Calculated properties

## TiNbWRu [Pmmm], neutral antisite niobium on the ruthenium sublattice, 32 atoms per supercell
HSEsol results
N(E) within ~0.4 eV of E_F: 0.544 states/eV per atom